Calculated properties

When FrYCuS3 (Cmcm) is calculated with r²SCAN+rVV10, the number of electrons in occupied 4d states per Y atom is 1.8, the number of electrons in occupied 3d states per Cu atom is 9.5, the DOS-weighted average of E − E_F over occupied Cu 3d states is -2.66 eV, the number of electrons in occupied 3p states per S atom is 4.9 and the DOS-weighted average of E − E_F over occupied S 3p states is -2.26 eV.
When C4H5CdN2O4P (P2_1/c) is calculated with r²SCAN+rVV10, the number of electrons in occupied 4d states per Cd atom is 10, the DOS-weighted average of E − E_VBM over occupied Cd 4d states is -5.96 eV, the number of electrons in occupied 2p states per C atom is 2.8, the DOS-weighted average of E − E_VBM over occupied C 2p states is -5.47 eV, the number of electrons in occupied 3p states per P atom is 1.3 and the DOS-weighted average of E − E_VBM over occupied P 3p states is -5.34 eV.
We ran r²SCAN on Ca5Ga4 (C2/m) and found that its number of electrons in occupied 4s states per Ga atom is 1.4, its DOS-weighted average of E − E_F over occupied Ga 4s states is -5.87 eV, its number of electrons in occupied 4p states per Ga atom is 3.1 and its DOS-weighted average of E − E_F over occupied Ga 4p states is -1.45 eV.
When Ir2 Ni1 Zn3 (Cmmm) is calculated with r²SCAN, the number of electrons in occupied 3d states per Ni atom is 9.0, the DOS-weighted average of E − E_F over occupied Ni 3d states is -1.32 eV, the number of electrons in occupied 5d states per Ir atom is 8.5, the DOS-weighted average of E − E_F over occupied Ir 5d states is -2.42 eV, the number of electrons in occupied 3d states per Zn atom is 10 and the DOS-weighted average of E − E_F over occupied Zn 3d states is -6.96 eV.